{"compound": "Sc3MgB4F", "space_group": "P3m1, no. 156", "method": "r2SCAN meta-GGA", "compression modulus [GPa]": 117}
{"compound": "Ag7MnTiV7O8F32", "space_group": "P1, no. 1", "method": "r2SCAN meta-GGA", "compression modulus [GPa]": 29}